GGA-PBE predicts that the (10-10) face of KMo3Se3 [P63/m] has a surface energy of 0.13 J/m2.

r²SCAN predicts that the (111) face of LaNiGe2 [Cmcm] (nonmagnetic calculation) has a surface energy of 1.23 J/m2.

r²SCAN+rVV10 predicts that the (100) face of B19 VPt has a surface energy of 2.63 J/m2.

r²SCAN predicts that the (111) surface of PaIr3 [Pm-3m] has a surface energy of 2.30 J/m2.